First-principles data

According to diffusion Monte Carlo on cohesion (with LDA's fixed nodes), Be<sub>2</sub>PN<sub>3</sub> [Cmc2<sub>1</sub>] has a cohesive energy by diffusion Monte Carlo of 5.27 eV per atom. According to GW (G0W0 from r²SCAN), AgSrTeF [P4/nmm] (start: r²SCAN) has a calculated band gap of 2.6 eV. According to PBE, Hg<sub>2</sub>Ba<sub>3</sub>As<sub>4</sub> [C2/m] has a magnetic moment of 0.0 μB per atom. At the r²SCAN level, BeK<sub>2</sub>F<sub>4</sub> [Fddd] shows a magnetic moment of 0.0 μB per atom. According to PBEsol against the same mixture, LaPt2Si [Cmcm] (compare: mixture) has an energy in PBEsol above the mixture of its competing phases of -34 meV per atom. According to DD-RSH-CAM with spin-orbit coupling, In<sub>2</sub>Sr<sub>3</sub>P<sub>4</sub> [Pnnm] has a calculated band gap of 1.4 eV. At the r²SCAN level, MnNaTe<sub>2</sub> [I2<sub>1</sub>2<sub>1</sub>2<sub>1</sub>] shows a density of 4.35 g/cm³ and a cohesive energy of 2.83 eV/atom. Measurements on MnNaTe2 (P3m1) find a density of 4.068 g/cm³ (single crystal, X-ray density, single-crystal X-ray diffraction). According to r²SCAN+U, CoPO<sub>4</sub> [C222<sub>1</sub>] has a density of 2.96 g/cm³ and an energy above competing phases of 67 meV/atom. At the r²SCAN+rVV10 level, RbGeCl<sub>3</sub> [R3c] shows a magnetic moment of 0.0 μB per atom. At the HSE06 level, MgBeTeS [P3m1] shows a calculated band gap of 3.2 eV. According to r²SCAN+U, Cs<sub>3</sub>NiO<sub>6</sub> [P-1] has a largest atomic moment of 0.78 μB, a magnetisation of 0.05 T and a lead of parallel spins over the best other order of -4 meV per magnetic atom. At the r²SCAN level, Ag3B5O9 [P212121] shows a calculated band gap of 2.1 eV.